## W3MnCo4P4 in #6, -1.6% biaxial strain in the (010) plane
GGA-PBEsol results
remark: doubtful
average in-plane stress (tensile positive): -5.290 GPa

## Ta3ZrC4 in Cmmm
WC results
DOS near E_F (about ±0.2 eV): 0.307 states/eV per atom

## InAlO3 in #155, +1% biaxial strain in the (0001) plane
r²SCAN results
remark: doubtful
reciprocal of the direction-averaged inverse hole effective mass: 1.753 m_e

## TiZrSe2Te2, two-dimensional structure
GGA-PBEsol results
remark: doubtful
DOS near E_F (about ±0.2 eV): 0.276 states/eV per atom

## CsOs2S6 in #227
PET-OMat-S (machine-learned potential) results
formation energy from the elements: -0.15 eV/atom

## Ru7Co in #47
GGA-PBE results
mean atomic volume: 13.5 Å³ per atom

## NaNiGe2O6 in #15
PBE+U results
unit-cell parameter a: 10.33 angstrom
unit-cell parameter b: 8.959 angstrom
lattice constant c: 5.508 angstrom
β angle of the conventional unit cell: 109.0 degrees

## Pb2HfTiO6 in #25
GGA-PBE results
remark: doubtful: it includes the strain energy of another functional's geometry
formation energy from the elements: -2.37 eV/atom